DFT results

PdRhFe(110) surface (#129), 3.8 Å thick film
functional: HSE12
remark: doubtful
electronic density of states near the Fermi level (within about 0.2 eV): 0.277 states/eV per atom

BaAg2AlSe4 (I222), (010) surface, 10.7 Å film
functional: DFT-HSE06
electronic density of states near the Fermi level (within about 0.2 eV): 0.316 states/eV per atom

Rb2CrCl4 (I4/mmm), (100) surface, 12.4 Å film
functional: DFT-PBEsol
electronic density of states near the Fermi level (within about 0.2 eV): 0.102 states/eV per atom
near-E_F spin polarization: 100 %
largest on-site spin moment: 3.573 Bohr magnetons

NbO (Pm-3m), (110) surface, 9.9 Å film
functional: DFT-PBEsol
electronic density of states near the Fermi level (within about 0.2 eV): 0.600 states/eV per atom

Fe4NbB2, (100)-oriented slab, roughly 8 angstroms thick, using the ordered phase's crystallographic axes, outermost iron atoms replaced by ruthenium
functional: DFT-HSE06
remark: doubtful: the cells may be in different spin or electronic states, so their differences needn't come from the stated change
electronic density of states near the Fermi level (within about 0.2 eV): 0.538 states/eV per atom

Zn2Au2CaSr(11-20) surface (#164), 4.5 Å thick film
functional: DFT (LDA)
electronic density of states near the Fermi level (within about 0.2 eV): 0.610 states/eV per atom

nickel monosilicide (NiSi) (#59), (100) slab, 8.8 Å thick film
functional: DFT (LDA)
electronic density of states near the Fermi level (within about 0.2 eV): 0.399 states/eV per atom

PdPtSe4 (#12), atomically thin sheet, number of layers: 2
functional: DFT (LDA)
electronic density of states near the Fermi level (within about 0.2 eV): 0.355 states/eV per atom

AlAgZr(100) surface (#107), 10.6 Å thick film
functional: DFT (LDA)
electronic density of states near the Fermi level (within about 0.2 eV): 0.776 states/eV per atom

Al4Cu2Ag (#107)
functional: HSEsol
electronic density of states near the Fermi level (within about 0.2 eV): 0.298 states/eV per atom

Pt2MgCa2, (100)-oriented slab, thickness t ≈ 9 Å
functional: optB88-vdW
remark: doubtful
electronic density of states near the Fermi level (within about 0.2 eV): 0.418 states/eV per atom

Ga2Zn2Pt2Mg(11-20) surface (#166), 10.8 Å thick film
functional: r2SCAN+D3(BJ)-ATM
electronic density of states near the Fermi level (within about 0.2 eV): 0.375 states/eV per atom

Al4CuNi2(11-20) surface (#160), 4.1 Å thick film
functional: DFT (LDA)
remark: doubtful: the k-mesh, or the interpolation on it, may be too coarse
electronic density of states near the Fermi level (within about 0.2 eV): 0.621 states/eV per atom

silver (Ag), (311) slab, 9.8 Å thick film
functional: DFT-r2SCAN
electronic density of states near the Fermi level (within about 0.2 eV): 0.267 states/eV per atom

Y2CaO2(100) surface (#139), 5.8 Å thick film
functional: DFT (LDA)
remark: doubtful
electronic density of states near the Fermi level (within about 0.2 eV): 0.589 states/eV per atom

double perovskite lanthanum cobalt manganite(010) surface (#14), 10.8 Å thick film
functional: DFT-PBEsol
electronic density of states near the Fermi level (within about 0.2 eV): 0.384 states/eV per atom
near-E_F spin polarization: -56.08 %
largest on-site spin moment: 2.841 Bohr magnetons

InTi8 (#139)
functional: DFT-PBEsol
electronic density of states near the Fermi level (within about 0.2 eV): 1.219 states/eV per atom
Hill shear modulus: 48.73 GPa
E_Hill: 128.1 GPa
C11: 191.7 GPa
C12: 60.22 GPa
C13: 100.2 GPa

Zn4Pt2Ba(100) surface (#136), 3.9 Å thick film
functional: DFT-r2SCAN
electronic density of states near the Fermi level (within about 0.2 eV): 0.237 states/eV per atom

PtSrAs(100) surface (#109), 12.8 Å thick film
functional: DFT-HSE06
remark: doubtful
electronic density of states near the Fermi level (within about 0.2 eV): 0.326 states/eV per atom

Mo4WNb2(100) surface (#42), 6.3 Å thick film
functional: DFT-r2SCAN
electronic density of states near the Fermi level (within about 0.2 eV): 1.053 states/eV per atom

chromium diarsenide (CrAs2) (#12)
functional: DFT-PBEsol
electronic density of states near the Fermi level (within about 0.2 eV): 0.454 states/eV per atom

Al2V5(100) surface (#12), 13.7 Å thick film
functional: DFT-r2SCAN
electronic density of states near the Fermi level (within about 0.2 eV): 0.960 states/eV per atom

PtRhW(010) surface (#44), 9.7 Å thick film
functional: HSE12s
electronic density of states near the Fermi level (within about 0.2 eV): 0.700 states/eV per atom

SnAuAs, (11-20)-oriented slab, roughly 8 angstroms thick, using the ordered phase's crystallographic axes
functional: HLE17
electronic density of states near the Fermi level (within about 0.2 eV): 0.448 states/eV per atom

CaMg6Y2 (P6/mmm)
functional: optB88-vdW
electronic density of states near the Fermi level (within about 0.2 eV): 0.831 states/eV per atom

CrRh8 (I4/mmm)
functional: DFT-HSE06
electronic density of states near the Fermi level (within about 0.2 eV): 0.682 states/eV per atom

Zn2PdLaSi(100) surface (#44), 8.5 Å thick film
functional: DFT-r2SCAN
electronic density of states near the Fermi level (within about 0.2 eV): 0.443 states/eV per atom

Heusler GaNi2Hf
functional: AM05
electronic density of states near the Fermi level (within about 0.2 eV): 0.701 states/eV per atom
Fermi velocity averaged over the Fermi surface: 3.545 10⁵ m/s

NiPd2, (001)-oriented slab, approximately 12 Å thick, {110} in cubic notation, with copper replacing the outermost palladium
functional: DFT-r2SCAN
electronic density of states near the Fermi level (within about 0.2 eV): 0.833 states/eV per atom
near-E_F spin polarization: -65.04 %
largest on-site spin moment: 0.965 Bohr magnetons

SnMg4Sb(101) surface (#123), 15.7 Å thick film
functional: DFT (LDA)
electronic density of states near the Fermi level (within about 0.2 eV): 0.439 states/eV per atom

CoErSi2 (#63)
functional: DFT-r2SCAN
electronic density of states near the Fermi level (within about 0.2 eV): 0.519 states/eV per atom
near-E_F spin polarization: -16.55 %
largest on-site spin moment: 2.958 Bohr magnetons

Mn2Ge(001) surface (#139), 12.3 Å thick film
functional: DFT-r2SCAN
electronic density of states near the Fermi level (within about 0.2 eV): 0.595 states/eV per atom
near-E_F spin polarization: 26.80 %
largest on-site spin moment: 3.176 Bohr magnetons